Calculated properties

crystal	space group	case	method	result
2H-silicon carbide	-	vanadium atom occupying a silicon lattice site	the study of a defect (r2SCAN, against HSE06's band edges)	defect's formation energy in mid-gap, under the growth that favours it 2.60 eV
pyrochlore-type scandium disilicate	-	Cl_i	the study of a defect (r2SCAN, against HSE06's band edges)	defect's formation energy in mid-gap, under the growth that favours it 9.80 eV; interstitial's formation energy in mid-gap, from its element 8.60 eV
MgZnS2	P-4m2	S_i	the study of a defect (r2SCAN, against HSE06's band edges)	defect's formation energy in mid-gap, under the growth that favours it 1.45 eV; interstitial's formation energy in mid-gap, from its element 1.45 eV
AlF3	Cmcm	interstitial Cl	the study of a defect (r2SCAN, against HSE06's band edges)	defect's formation energy in mid-gap, under the growth that favours it 2.54 eV; mid-gap cost of interstitial Cl from its element 1.34 eV
tetragonal red lead	-	F_i	the study of a defect (r2SCAN, against HSE06's band edges)	defect's formation energy in mid-gap, under the growth that favours it 0.86 eV; interstitial's formation energy in mid-gap, from its element -2.10 eV
α-bismuth oxide	-	Co_Bi	the study of a defect (r2SCAN, against HSE06's band edges)	defect's formation energy in mid-gap, under the growth that favours it 1.58 eV
matlockite-type barium fluorochloride	-	H_i	the study of a defect (r2SCAN+rVV10, against HSE06's band edges)	defect's formation energy in mid-gap, under the growth that favours it 1.98 eV
Al8SbAs7	F-43m	Co_Al	the study of a defect (r2SCAN, against HSE06's band edges)	defect's formation energy in mid-gap, under the growth that favours it 1.93 eV; defect's formation energy in mid-gap on its cheapest site, under the growth that favours it 1.93 eV
HgCdSeS	R3m	interstitial Cd	the study of a defect (r2SCAN, against HSE06's band edges)	defect's formation energy in mid-gap, under the growth that favours it 0.54 eV; interstitial's formation energy in mid-gap, from its element -0.46 eV
MgZnSi2As4	I-4	Ga on Si's site	the study of a defect (r2SCAN, against HSE06's band edges)	defect's formation energy in mid-gap, under the growth that favours it 0.18 eV
N3SO2F (fluorosulfuryl azide)	Cc	As_S	the study of a defect (r2SCAN+rVV10, against HSE06's band edges)	defect's formation energy in mid-gap, under the growth that favours it 3.11 eV
YTa3N6	P2_1/m	Te_Y	the study of a defect (r2SCAN, against HSE06's band edges)	defect's formation energy in mid-gap, under the growth that favours it 2.22 eV